We ran r2SCAN+rVV10 on K₂Pb(OH)₆ (R-3) and found that its calculated smallest direct band-gap energy E_g,dir is 2.80 eV.

We ran r²SCAN on CsCrTe₂ (R-3m) (remark: or more) and found that its highest hole effective mass in any crystal direction is 50 m_e.